Computed values

At the PBE level, Sr2HfGeO6 in #225 (at the lattice parameters of Sr2HfSnO6) (remark: doubtful) shows a hole effective mass m_h* harmonically averaged over directions of 1.273 mₑ.
At the SCAN level, ordered W0.25Mo0.75Te2 in #25 (remark: doubtful: it includes the strain energy of another functional's geometry) shows a formation enthalpy of -0.18 eV per atom.